First-principles data

Task: estimate the r2SCAN+rVV10 with HSE06 band edges result for a TmN(100)/AlGaN2(100) [wurtzite (11-20)] junction (remark: 4f levels left out).
Answer: valence offset (film less substrate) 1.85 eV and conduction offset (film less substrate) -1.60 eV

Q: What does r2SCAN+rVV10 give for P6/mmm TaB2(10-11) on P63/mmc Mg(0001)?
A: The work of separation is 1.96 J/m², the shortest distance across is 2.33 Å and the contact potential is 0.60 eV.

Q: What does r2SCAN with HSE06 band edges give for TiCr2 on an AlN(000-1) substrate (remark: this method failed its lab check)?
A: The electron barrier is 1.64 eV and the hole barrier is 3.96 eV.

Task: estimate the r2SCAN+rVV10 result for a HfSiO4(110)/RuAl(100) junction (remark: an idealized interface; this method failed its lab check).
Answer: inverse interface capacitance with frozen ions -0.2 m²/F and added equivalent oxide thickness with frozen ions -0.1 Å

Q: What does r2SCAN+rVV10 with HSE06 band edges give for an AlP(100)/cubic CdS(110) junction?
A: The valence offset (film less substrate) is 0.53 eV and the conduction offset (film less substrate) is 0.69 eV.

Task: estimate the r2SCAN+rVV10 with HSE06 band edges result for WB(001)/SrZn2As2(0001) (remark: this method failed a lab check: a barrier's change between two metals on one substrate).
Answer: electron barrier 0.42 eV and hole barrier 0.67 eV

Q: What does r2SCAN+rVV10 give for a PtSe2(0001)/PbSe(100) junction (remark: this method failed a lab check: work of separation)?
A: The work of separation is 0.42 J/m².

Q: What does r2SCAN+rVV10 give for a BaSiF6(10-10)/ferroelectric orthorhombic HfO2(100) junction?
A: The work of separation is 0.61 J/m², the shortest distance across is 2.34 Å and the interface dipole is -0.75 eV.

Task: estimate the DFT-r2SCAN result for SnP3 on a Si(111) substrate.
Answer: interface energy 0.40 J/m²

Q: What does r2SCAN+rVV10 with HSE06 band edges give for a CaO(100)/Sc2O3(100) junction?
A: The valence offset (film less substrate) is 0.69 eV and the conduction offset (film less substrate) is 0.32 eV.

Q: What does r2SCAN+rVV10 with HSE06 band edges give for monolayer WTeSe stacked on monolayer PbFI (remark: this method failed a lab check: barrier for holes)?
A: The hole barrier from the lower sheet into the upper is -1.573 eV.

Q: What does r2SCAN with HSE06 band edges give for IrSi on a β-Ga2O3(100) substrate (remark: this method failed its lab check)?
A: The electron barrier is 0.53 eV and the hole barrier is 3.65 eV.

Task: estimate the r2SCAN+rVV10 result for a TaIr3(110)/Nb3B4(001) junction.
Answer: work of separation 5.07 J/m², shortest distance across 2.38 Å and contact potential 0.59 eV

Q: What does r2SCAN+rVV10 with HSE06 band edges give for WSSe monolayer (Se side down)/TaSe2 (remark: this method failed a lab check: a barrier's change between two contacts, against spectra)?
A: The electron barrier is 1.937 eV and the hole barrier is -0.007 eV.

Task: estimate the r2SCAN+rVV10 with HSE06 band edges result for a Rh2S3(010)/SrTa4O11(10-12) junction.
Answer: valence offset (film less substrate) 1.94 eV and conduction offset (film less substrate) -1.82 eV

Q: What does r2SCAN+rVV10 give for a Nb5Te4(110)/LaCuOSe(100) junction?
A: The shortest distance across is 2.16 Å and the interface dipole is 0.97 eV.

Q: What does DFT-r2SCAN give for C in place of Ge or Si at the interface of NiSi0.5Ge0.5(010) on Si0.5Ge0.5(001) (1.62×10¹⁴ per cm²) (remark: another sort of site lies lower; an idealized interface; this method failed its lab check)?
A: The energy relative to the main interface site (as an interstitial, in the interface) is -0.11 eV, the energy relative to the main interface site (in place of Si, in the first atomic layer of NiSi0.5Ge0.5) is 0.00 eV, the energy relative to the main interface site (in place of Ge, in the second atomic layer of NiSi0.5Ge0.5) is 0.52 eV, the energy relative to the main interface site (in place of Ni, in the interior of NiSi0.5Ge0.5) is 0.89 eV and the energy relative to the main interface site (in place of Ge, in the interior of NiSi0.5Ge0.5) is 1.64 eV.

Q: What does r2SCAN+rVV10 give for TiN(001) on a BN(0001) (layered boron nitride type) substrate (remark: this method failed its lab check)?
A: The work of separation is 0.51 J/m², the work of adhesion (at most twice the metal's surface energy) is 0.51 J/m² and the contact angle is 136 degrees.

Task: estimate the r2SCAN+rVV10 result for a SrNb4O6(001)/Cu3Al(021) junction.
Answer: work of separation 1.63 J/m², shortest distance across 1.90 Å and contact potential -3.32 eV

Task: estimate the r2SCAN+rVV10 result for a Bi2Se3(0001)/LaOS(110) junction.
Answer: work of separation 0.37 J/m², shortest distance across 3.14 Å and interface dipole 0.92 eV

Task: estimate the DFT-r2SCAN result for V3Pt on an InGaP2(001) substrate.
Answer: interface energy 0.22 J/m²

Task: estimate the DFT-r2SCAN result for TaIr on InGaAs2(001).
Answer: interface energy 1.26 J/m²

Task: estimate the r2SCAN+rVV10 result for a ZnAl2Te4(100)/PtGeSe(010) junction.
Answer: work of separation 0.47 J/m², shortest distance across 2.65 Å and interface dipole 0.06 eV

Task: estimate the a dielectric-dependent hybrid with spin–orbit coupling result for the PbHfO3/Ba0.5Pb0.5Sn0.5Ti0.5O3 heterojunction, strained to Ba0.5Pb0.5Sn0.5Ti0.5O3 (001).
Answer: hole barrier from the first layer into the second 0.583 eV, theoretical first layer's gap 3.416 eV and theoretical second layer's gap 4.089 eV

Task: estimate the dielectric-dependent PBE0 result for amorphous Zr0.6La0.4O1.8 on GaN (remark: a learned potential made the glass).
Answer: theoretical insulator gap 5.533 eV

Task: estimate the r2SCAN+rVV10 with HSE06 band edges result for an OsP2(101)/LiI(100) junction.
Answer: valence offset (film less substrate) 1.65 eV and conduction offset (film less substrate) -1.93 eV

Task: estimate the DFT-r2SCAN result for the BO0.33N0.78/4H-SiC interface (remark: a learned potential made the glass).
Answer: insulator density 1.763 g/cm³ and insulator's optical permittivity 2.884

Task: estimate the DFT-r2SCAN result for Au2Pb on ZnO(0001).
Answer: interface energy 0.71 J/m²

Q: What does r2SCAN+rVV10 with HSE06 band edges give for BiOBr monolayer/Cu(111) (remark: this method failed a lab check: a barrier's change between two contacts, against spectra)?
A: The hole barrier is 3.487 eV.

Q: What does r2SCAN+rVV10 give for a RbYS2(10-14)/Cu2O(110) junction?
A: The work of separation is 1.18 J/m², the shortest distance across is 2.10 Å and the interface dipole is -1.72 eV.

Task: estimate the r2SCAN+rVV10 result for Mo(110) on a ZrO2(001) (baddeleyite type) substrate.
Answer: spacing 1.53 Å

Q: What does r2SCAN+rVV10 give for a ScAl3(110)/InGaAs2(112) [zincblende (110)] junction?
A: The shortest distance across is 2.57 Å and the interface dipole is -1.05 eV.